Calculated properties

At the PBEsol ΔSCF on r2SCAN+rVV10 geometries level, a C atom (in C2H5S; bonded to 2 H, C and S) of reacted EtSH (split into C2H5S (on Y) and H (on O)) on fluorinated (111) face of bixbyite-structured Y2O3 carrying 3.1 bridging fluorine atoms per square nanometer (θ = 0.52 nm⁻²) (remark: not checked against measurements; other products may be lower) shows a C 1s binding energy shift referenced to C bonded to 2 H, C and S in gaseous ethanethiol of -1.57 eV.
According to PBEsol ΔSCF on r2SCAN+rVV10 geometries, a C atom (bonded to H, 2 C and Pt; one of 3 alike) of intact adsorbed Pt(MeCp)Me3 on bare α-Al2O3(0001) (coverage 0.73 per nm²) (remark: not checked against measurements) has a core-level C 1s binding-energy shift (relative to C bonded to H, 2 C and Pt in gaseous Pt(MeCp)Me3, a mean over 3 such atoms) of -0.07 eV.
At the PBEsol ΔSCF on r2SCAN geometries level, As on Si's site next to a vacancy of Si in 4H-SiC (P63mc) (4H polytype, charge -3, on the Si site with 4 C at 1.88 to 1.89 Å and the Si site with 4 C at 1.89 to 1.90 Å, atom: C with 3 Si at 1.77 Å, 2.1 Å from the defect) (remark: such values missed their lab check) shows a C 1s core-level shift relative to the same site in the perfect crystal of -2.88 eV and a C 1s core-level shift with respect to the site-averaged pristine bulk value of -2.90 eV.
At the r2SCAN ΔSCF on r2SCAN+rVV10 geometries level, a C atom (in C8H17CoN2; bonded to 2 N and C) of the adsorbed product of the step O-H* + Co(iPr-amd)2 → O-Co(iPr-amd)* + HiPr-amd (iPr-amd = N,N'-diisopropylacetamidinato) on α-cristobalite SiO2(101) surface with 4.9 single silanol groups per nm² (θ = 0.61 nm⁻²) (remark: not checked against measurements; the product may have lower forms; less sure, as electrons probably drifted into a level that the hole pulls down) shows a carbon 1s core-electron binding energy shift (ΔCEBE) from C bonded to 4 H in gaseous CH4 of 1.13 eV and a final-state component ΔE_final of the C 1s shift from C bonded to 4 H in CH4 gas of -2.21 eV.
According to r2SCAN ΔSCF on r2SCAN+rVV10 geometries, a C atom (bonded to 3 H and N; one of 4 alike) of intact adsorbed SiMe2(NMe2)2 on Si-terminated bare CoSi2(111) surface (outermost trilayer Si-Co-Si) (θ = 0.91 nm⁻²) (remark: not checked against measurements; the hole is probably overscreened in this small cell) has a vacuum-referenced C 1s binding-energy shift (work function of the adsorbate-free surface added) vs. gas-phase SiMe2(NMe2)2 (C bonded to 3 H and N) of 0.14 eV.
At the RPBE ΔSCF on r2SCAN+rVV10 geometries level, a C atom (bonded to 2 H, O and C; one of 4 alike) of intact adsorbed Si(OEt)4 on bare TiSi2 (001) substrate (C54 phase) (θ = 0.64 nm⁻²) (remark: not checked against measurements; the thin slab distorts; the surface is metastable, as it has a lower form) shows a core-level C 1s binding-energy shift (relative to C bonded to 2 H, O and C in gaseous Si(OEt)4, after adding the adsorbate-free surface's work function) of -1.64 eV.
At the r2SCAN ΔSCF on r2SCAN+rVV10 geometries level, a C atom (bonded to 2 H, C and Ga; one of 2 alike) of intact adsorbed GaEt3 on bare monoclinic HfO2(001) (coverage 0.95 per nm²) (remark: not checked against measurements; the surface is metastable, as it has a lower form) shows a C 1s binding energy shift referenced to C bonded to 2 H, C and Ga in gaseous triethylgallium of -0.59 eV, a C 1s core-level binding energy shift, initial-state term, relative to C bonded to 2 H, C and Ga in triethylgallium vapor of 0.49 eV and a final-state (screening) part of the C 1s shift (relative to C bonded to 2 H, C and Ga in gaseous GaEt3) of -1.08 eV.
According to RPBE ΔSCF on r2SCAN+rVV10 geometries, a C atom (in C12H9Co2O6; bonded to C and 2 Co, and to Pt of the surface) of reacted dicobalt hexacarbonyl tert-butylacetylene (split into C12H9Co2O6 (on Pt) and H (on Pt)) on clean Pt(111) (θ = 0.94 nm⁻²) (remark: not checked against measurements; other products may be lower) has a core-level C 1s binding-energy shift (relative to C bonded to H, C and 2 Co in gaseous CCTBA, after adding the adsorbate-free surface's work function) of -1.12 eV.
At the PBEsol ΔSCF on r2SCAN+rVV10 geometries level, a C atom (bonded to N and 3 C) of intact adsorbed Ta(NtBu)(NEt2)3 on clean Ru(0001) (θ = 0.63 nm⁻²) (remark: not checked against measurements) shows a core-level C 1s binding-energy shift (relative to C bonded to N and 3 C in gaseous Ta(NtBu)(NEt2)3, after adding the adsorbate-free surface's work function) of 0.32 eV.
At the RPBE ΔSCF on r2SCAN+rVV10 geometries level, a C atom (in C7H9Ru; bonded to 3 C and Ru) of the adsorbed product of the step Ru(EtCp)2 → Ru(EtCp)* + EtCp* on clean Ir(111) (θ = 0.98 nm⁻²) (remark: not checked against measurements; the product may have lower forms) shows a core-level C 1s binding-energy shift (relative to C bonded to 3 C and Ru in gaseous Ru(EtCp)2, after adding the adsorbate-free surface's work function) of -0.08 eV.
At the RPBE ΔSCF on r2SCAN+rVV10 geometries level, a C atom (bonded to H and 2 C, and to 2 W of the surface) of intact adsorbed tricarbonyl(1,3-cyclohexadiene)ruthenium on clean W(110) (θ = 0.88 nm⁻²) (remark: not checked against measurements; partly dissociated, with a bond stretched by over 18%) shows a core-level C 1s binding-energy shift (relative to C bonded to H, 2 C and Ru in gaseous Ru(chd)(CO)3, 1.41, 1.43 and 2.19 Å from its heavy neighbours, after adding the adsorbate-free surface's work function) of -1.62 eV.
According to r2SCAN ΔSCF on r2SCAN+rVV10 geometries, a C atom (in C12H10Co2O6; bonded to O and Co; one of 4 alike) of reacted dicobalt hexacarbonyl tert-butylacetylene (rearranged) on clean Al(111) (θ = 0.91 nm⁻²) (remark: not checked against measurements; other products may be lower) has a core-level C 1s binding-energy shift (relative to C bonded to O and Co in gaseous CCTBA, a mean over 6 such atoms, after adding the adsorbate-free surface's work function) of -2.63 eV, an initial-state part of the C 1s shift (relative to C bonded to O and Co in gaseous CCTBA, a mean over 6 such atoms, after adding the adsorbate-free surface's work function) of -0.39 eV and a final-state (screening) part of the C 1s shift (relative to C bonded to O and Co in gaseous CCTBA, a mean over 6 such atoms, after adding the adsorbate-free surface's work function) of -2.24 eV.
At the HSE06 ΔSCF on r2SCAN geometries level, the (C_O + Ti_Hf) complex in HfZrO4 (HZO) (Pc, monoclinic) (polar orthorhombic phase, Hf and Zr in alternate (001) planes, charge +2, on the O site with 2 Hf at 2.04 to 2.13 Å and 1 Zr at 2.17 Å, atom: C with 2 O at 1.46 to 1.48 Å, 1 Ti at 1.98 Å and 1 Hf at 2.32 Å, part of the defect) (remark: such values missed their lab check) shows a C 1s BE shift referenced to the carbon-on-oxygen defect with charge -2 of 5.75 eV.
According to PBEsol ΔSCF on r2SCAN+rVV10 geometries, a C atom (in C5H9O2; bonded to 3 H and C; one of 2 alike) of reacted acetylacetone (enol) (turned into C5H9O2 (with H from the slab, on Si)) on Si0.5Ge0.5(100)-(2×1), with one H on each dimer atom (coverage 0.82 per nm²) (remark: not checked against measurements; one random arrangement of the alloy; other products may be lower) has a ΔBE(C 1s) relative to the C bonded to 3 H and C in gaseous acacH, average of 2 such atoms of -1.82 eV.
According to HSE06 ΔSCF on r2SCAN+rVV10 geometries, a C atom (in C5HF6O2; bonded to H and 2 C, and to Si of the surface) of reacted hexafluoroacetylacetone (enol) (split into C5HF6O2 (on N and Si) and H (on N)) on clean β-Si3N4(0001) surface (θ = 0.67 nm⁻²) (remark: not checked against measurements; the surface is metastable, as it has a lower form; other products may be lower) has a C 1s CLS (ref. C bonded to H and 2 C in Hhfac gas) of -1.53 eV.
At the HSE06 ΔSCF on r2SCAN+rVV10 geometries level, a C atom (in C2H5Ga; bonded to 3 H and C) of the adsorbed product of the step O-H* + O-GaEt2* → (O)2GaEt* + C2H6 (earlier: GaEt3 binds at O-H and loses Et as C2H6) on amorphous InGaZnO4 with a surface OH density of 6.9 nm⁻² (θ = 0.86 nm⁻²) (remark: not checked against measurements; one small patch, and a learned potential made the glass; the surface is metastable, as it has a lower form; the product may have lower forms) shows a shift in carbon 1s binding energy from that of carbon bonded to 3 H and one C in gaseous triethylgallium (TEG) of -1.01 eV.
At the HSE06 ΔSCF on r2SCAN+rVV10 geometries level, a C atom (bonded to 2 H, and to Cl and Si of the surface) of intact adsorbed CH2 on chlorine-passivated Si(100)-2×1 surface with a single Cl on every dimer atom (θ = 0.85 nm⁻²) (remark: not checked against measurements; at best metastable, as a reacted form is lower; less sure, as electrons probably drifted into a level that the hole pulls down) shows a carbon 1s core-electron binding energy shift (ΔCEBE) from C bonded to 4 H in gaseous CH4 of 0.34 eV.
According to RPBE ΔSCF on r2SCAN+rVV10 geometries, a C atom (bonded to H and 2 C, and to Rh of the surface; one of 4 alike) of intact adsorbed CpH on clean Rh(111) (θ = 1.01 nm⁻²) (remark: not checked against measurements) has a core-level C 1s binding-energy shift (relative to C bonded to H and 2 C in gaseous CpH, a mean over 4 such atoms, after adding the adsorbate-free surface's work function) of -1.38 eV.
According to PBEsol ΔSCF on r2SCAN+rVV10 geometries, a C atom (bonded to 3 H and C; one of 2 alike) of intact adsorbed acetylacetone (enol) on clean Co(0001) (θ = 1.19 nm⁻²) (remark: not checked against measurements) has a core-level C 1s binding-energy shift (relative to C bonded to 3 H and C in gaseous Hacac, a mean over 2 such atoms, after adding the adsorbate-free surface's work function) of -1.43 eV.
According to PBEsol ΔSCF on r2SCAN+rVV10 geometries, a C atom (bonded to 3 H and Al; C-Al 1.97 Å) of intact adsorbed AlMe2Cl on bare GaAs(110) surface (θ = 0.74 nm⁻²) (remark: not checked against measurements) has a C 1s core-level shift (CLS) referenced to C coordinated by 3 H and Al in the free AlMe2Cl molecule of -1.80 eV.
At the HSE06 ΔSCF on r2SCAN+rVV10 geometries level, a C atom (bonded to 3 H and O) of intact adsorbed MeOH on clean hexagonal La2O3(0001) (θ = 0.83 nm⁻²) (remark: not checked against measurements; at best metastable, as a reacted form is lower; a little less sure, as it converged slowly) shows a C 1s CLS (reference: C bonded to 3 H and O in gas-phase MeOH) of -1.32 eV.
According to r2SCAN ΔSCF on r2SCAN+rVV10 geometries, a C atom (bonded to H, 2 C and Ru, and to Mo of the surface) of intact adsorbed (2,4-dimethylpentadienyl)(ethylcyclopentadienyl)ruthenium on bare Mo(110) (coverage 0.89 per nm²) (remark: not checked against measurements; partly dissociated, with a bond stretched by over 18%) has a core-level C 1s binding-energy shift (relative to C bonded to H, 2 C and Ru in gaseous Ru(EtCp)(dmpd), 1.42, 1.43 and 2.20 Å from its heavy neighbours, after adding the adsorbate-free surface's work function) of -0.39 eV, an initial-state part of the C 1s shift (relative to C bonded to H, 2 C and Ru in gaseous Ru(EtCp)(dmpd), 1.42, 1.43 and 2.20 Å from its heavy neighbours, after adding the adsorbate-free surface's work function) of 1.90 eV and a final-state (screening) part of the C 1s shift (relative to C bonded to H, 2 C and Ru in gaseous Ru(EtCp)(dmpd), 1.42, 1.43 and 2.20 Å from its heavy neighbours, after adding the adsorbate-free surface's work function) of -2.29 eV.
At the HSE06 ΔSCF on r2SCAN+rVV10 geometries level, a C atom (in C5HF6O2; bonded to H and 2 C) of reacted hexafluoroacetylacetone (enol) (split into C5HF6O2 (on Zn) and H (on O)) on fluorinated w-ZnO(10-10), 11.9 F nm⁻² (θ = 0.75 nm⁻²) (remark: not checked against measurements; the surface is metastable, as it has a lower form; other products may be lower) shows a C 1s CLS (ref. C bonded to H and 2 C in Hhfac gas) of -0.56 eV.
At the r2SCAN ΔSCF on r2SCAN+rVV10 geometries level, a C atom (bonded to 3 H and C) of intact adsorbed EtCOOH on clean m-ZrO2(-111) (θ = 0.75 nm⁻²) (remark: not checked against measurements; at best metastable, as a reacted form is lower; a bond of the surface opens) shows a C 1s chemical shift relative to C bonded to 3 H and C in gas-phase EtCOOH of -1.19 eV, an initial-state part of the C 1s shift (relative to C bonded to 3 H and C in gaseous EtCOOH) of -0.02 eV and a final-state (screening) part of the C 1s shift (relative to C bonded to 3 H and C in gaseous EtCOOH) of -1.17 eV.